Simulation summary

According to r2SCAN, NaCa12Sn4SbTe18 (space group P4mm) has a calculated VBM–CBM gap of 0.64 eV. At the r2SCAN level, the (11-20) surface plane of TiBeP (space group P63/mmc) shows a surface energy σ of 0.99 J/m2. At the r2SCAN+rVV10 level, Zn2Ga4Cr3Te12 (space group C2/m) shows an exfoliation energy (E_exf) of 16.2 meV/Å^2. According to r2SCAN, NiPt4Ga2 (space group Ibam) has a ρ of 15.99 g/cm³, an atomization energy per atom of 5.16 eV/atom and a DOS at the Fermi level of 0.419 per eV per atom. According to r2SCAN, phosphorus dissolved at low concentration in Ge2Si (space group I4/mmm) has a P solution enthalpy of 0.20 eV, a solution energy of P referenced to its chemical potential at saturation of 0.56 eV, a change in crystal volume on incorporating a single phosphorus impurity of 0.1 Å³ and an enthalpy of solution at saturation relative to that from the pure element of 0.36 eV. According to DD-RSH-CAM with spin-orbit coupling, CsSnIO6 (space group P312) has a calculated difference between the lowest direct and fundamental band gaps (E_dir − E_g) in DD-RSH-CAM of 0.16 eV. According to r2SCAN, Pt2Zn (space group Pnma) has a shear modulus of 69 GPa and a Young's modulus of elasticity of 188 GPa. At the r2SCAN+rVV10 level, Ca5N3 (space group C2/c) (remark: the magnetic order is undecided) shows a largest atom-resolved magnetic moment of 0.05 Bohr magnetons, a magnetization of 0.05 T and a magnitude of the spin polarization at the Fermi level of 49 %. According to r2SCAN, the (001) surface plane of TaNi7P2 (space group I4/mmm) (treated as non-magnetic) has a surface energy σ of 1.64 J/m2. According to HSE06, Cs3KLi2(PO4)2 (space group P-4) has a calculated VBM–CBM gap of 6.46 eV. At the r2SCAN level, Li7BiSe2 (space group C2/m) shows a total magnetic moment per atom of 0.00 μB/atom. At the r2SCAN level, Hf2ZrAl (space group I4/mmm) shows a total magnetic moment per atom of 0.00 μB/atom. According to r2SCAN+rVV10, AgRhS2 (space group P63/mmc) has a volume of 19.1 Å³ per atom. At the r2SCAN level, the (10-10) surface plane of YRh2 (space group P63/mmc) (remark: on (10−10), next to Rh and Y) shows a r2SCAN E_act for N2_ads dissociation of 1.47 eV, a r2SCAN TS energy for N2 dissociation relative to the gas-phase molecule and clean surface of -0.12 eV and a final-state energy for N2 dissociation onto adjacent sites (r2SCAN) of -0.73 eV. At the r2SCAN+U level, LaBi7Fe6(BO3)14 (space group R-3) shows a ρ of 5.88 g/cm³. At the r2SCAN level, LuBiO2 (space group R-3m) shows a shear modulus of 45 GPa and a Young's modulus of elasticity of 120 GPa.